C16H20BrN (P21) was studied in r2SCAN+rVV10, where its Vzz(N) equals -8.67 ×10²¹ V/m², its EFG asymmetry parameter η at the N site equals 0.17, its size of the N NMR quadrupolar coupling CQ equals 4.28 MHz, its highest NQR transition frequency for N equals 3.39 MHz, its Vzz(Br) equals 72.9 ×10²¹ V/m² and its EFG asymmetry parameter η at the Br site equals 0.10.